Computed values

Al(Mg) Σ11 (332)/[1-10] symmetric tilt grain boundary, fcc Al host with Mg at the boundary, preferred segregation site, areal solute density 1/1.12 nm⁻² by DFT-r2SCAN -> closest Mg-Al separation at the solute atom 2.85 Å, Bader partial charge of the Mg impurity atom 1.53 e, atomic volume of the Mg solute (Voronoi) 19.1 Å3